Computed values

Within optB86b-vdW on r2SCAN geometries, dissolved Zr in WSi2 (space group I4/mmm) (rich limits set by the pure elements or spontaneous vacancies, ignoring other compounds) (remark: the same calculation in r2SCAN missed its lab check; may not be converged with the cell's size; this route is in doubt) is found to have an equilibrium Ea for W-vacancy-assisted diffusion from the ground-state site, W-rich of 9.38 eV and a Si-rich equilibrium activation enthalpy of diffusion via V_W, with its most stable site as the zero of energy of 8.46 eV.
Within r2SCAN on HSE06 geometries, Hf at a substitutional site in carbon (space group Fd-3m) (q = +1, S = 1/2, approximate Cs symmetry) is found to have a total carbon spin population of 0.88 electrons and a total hafnium spin population of 0.12 electrons.
Within HSE06 on r2SCAN geometries, an O atom (bonded to 2 Ga and 1 Zn; 3.12 Å from the defect) at an O vacancy holding one H (charge +1; as H on metal; the missing O was bonded to 2 Ga and 1 Zn; nearest metals Ga at 1.8 Å, Zn at 2.0 Å, Ga at 3.1 Å, Ga at 3.5 Å and Zn at 3.6 Å) in a-GaZnO (Ga:Zn = 1:1) (remark: such values missed their lab check; a learned potential made the glass) is found to have a ¹⁷O QCC (C_Q) of 6.69 MHz.
Within PBEsol on r2SCAN geometries, an extra Sn atom in hydrogenated amorphous silicon carbide (SiC:H) with 42% H (charge q = +2, EF − E_VBM = Eg/2, mean of the per-cell minimum-energy sites) (remark: not checked against measurements; the glass is a bond-switching model) is found to have an E_sol vs. bulk Sn of 4.25 eV and an insertion energy relative to an isolated Sn atom of 0.68 eV.
An In atom (bonded to 5 O; 3.97 Å from the defect) at an O vacancy (charge +2; the missing O was bonded to 4 Zn; nearest metals Zn at 1.5 Å, Zn at 1.9 Å, Zn at 2.8 Å, Zn at 2.9 Å and Zn at 3.0 Å) in a-InZnO (In:Zn = 1:3) was studied in LAK on r2SCAN geometries (remark: such values missed their lab check, which had only other elements; a learned potential made the glass; includes a lasting rearrangement of the glass), where its quadrupole coupling constant C_Q of ¹¹⁵In equals 123 MHz.
a-InGaZnO4 with interstitial O (at a site where it rests at charge 0 as a peroxide ion, with O bonded to Ga at 1.87 Å, Zn at 2.24 Å, and O bonded to Zn at 2.02 Å, Zn at 2.17 Å, In at 2.31 Å) was studied in r²SCAN (remark: a learned potential made the glass; not checked against measurements, and a related check on crystals missed; a single hole may be bound too weakly; one site in one model; includes a lasting rearrangement of the glass), where its trap depth Ec − Et (0/−1) equals 0.80 eV and its trap level Et − Ev (0/−1) equals 0.74 eV.
Within LDA on r2SCAN+rVV10 geometries, a zero-bias MIM junction of FE Hf0.5Zr0.5O2(111) (Pca2_1) with Ru(0001) on both sides (6-cation-plane ordered-alloy film, hcp Ru electrodes strained to the film's in-plane lattice, abrupt monodomain model, P referenced to cubic fluorite, top electrode's interfacial plane replaced by Pt, polarization directed toward the top interface) (remark: the same calculation in HSE06 missed its lab check) is found to have an electron barrier height for polarization directed away from the interface of 1.52 eV, a conduction-band offset from the electrode Fermi level (P toward the interface) of 1.77 eV, a hole Schottky barrier height with polarization pointing away from the interface of 2.45 eV and a hole SBH at the interface on the head side of the polarization vector of 2.21 eV.
the reaction AlH(CH3)2Cl* + RuCl(CO)3* → Al(CH3)2Cl* + RuHCl(CO)3* on the Al/Ru-terminated RuAl(110) surface was studied in rev-vdW-DF2 (remark: this method missed its lab check; the path's real top is probably higher; only an estimate, as no saddle converged), where its activation energy relative to the separately adsorbed reactants equals 1.81 eV.
The etch step (*Ge)(*Si)(*SiH)Ge(OH) + H2O(g) → (*Ge)(*SiH)Ge(OH)2 + *SiH (H2O breaking the Ge-Si back bond) on H/Si0.5Ge0.5(100)-(2×1) at a coverage of one H on each dimer atom (at the reacting Ge, whose initial neighbours O, Si, Si and Ge sit at 1.81, 2.40, 2.48 and 2.45 Å, with cleavage of the 2.40 Å bond, lateral cell area 1.22 nm²) was studied in transition-state theory on rev-vdW-DF2//r2SCAN+rVV10 (remark: r2SCAN+rVV10 missed its lab check on barriers; one random arrangement of the alloy), where its decadic logarithm of the barrier-crossing frequency per vacant site in s⁻¹ from the gas at 1 Torr and 25 °C equals -18.7, its decadic logarithm of the barrier-crossing frequency per vacant site in s⁻¹ from the gas at 1 Torr and 250 °C equals -9.9, its decadic logarithm of the barrier-crossing frequency per vacant site in s⁻¹ from the gas at 1 Torr and 600 °C equals -5.1, its log₁₀ of the surface reaction rate constant k (s⁻¹) from the adsorbed state at 25 °C equals -15.9, its log₁₀ of the surface reaction rate constant k (s⁻¹) from the adsorbed state at 250 °C equals -4.3 and its log₁₀ of the surface reaction rate constant k (s⁻¹) from the adsorbed state at 600 °C equals 1.8.
Within r²SCAN, Cl substituting for O paired with Na substituting for Cu in cuprite cuprous oxide (q = +1) is found to have a Bader effective charge of an individual Cu atom at a distance of 3.6 Å from the defect center of 0.55 e, a Bader effective charge of an individual Cu atom at a distance of 4.6 Å from the defect center of 0.55 e, a Bader effective charge of an individual Cu atom at a distance of 4.7 Å from the defect center of 0.55 e, a mean Bader charge on 2 Cu atoms at 4.8 Å from the defect centre of 0.56 e and a Bader effective charge of an individual Cu atom at a distance of 5.9 Å from the defect center of 0.57 e.
Within rev-vdW-DF2, Mo((CH3)3CN)2Cl2 adsorbed on Mo(110) precovered with 9.1 NH per nm² (1.75 nm² cell) (remark: the layer rearranges into a higher form than its reference, and a lower one may exist; the layer has a lower arrangement that the search missed) is found to have a net charge of the adsorbed species by Bader analysis of -1.64 e, a ΔΦ (after minus before adsorption) of 0.29 eV and a highest harmonic wavenumber of the adsorbate of 3058 1/cm.
Diffusion of Pt-site Zn via Pt vacancies in face-centered cubic platinum (path: the lowest for long-range travel) was studied in PBEsol (remark: a rival form or path lies close; this method missed its lab check), where its volume of migration, defined as +∂Em/∂p equals 3.0 Å³, its rate of change of the diffusion barrier with equibiaxial tensile strain in the (111) plane, lowest value over orientations equals -63 meV/%, its maximum ∂Em/∂ε_biax over orientations, (111) plane, tensile strain positive equals -21 meV/%, its lower limit over orientations of the slope of hopping barrier versus tensile strain, uniaxial loading along [100] equals -105 meV/% and its largest (most positive) strain coefficient of the migration energy among orientations, under uniaxial tension along [100] equals 47 meV/%.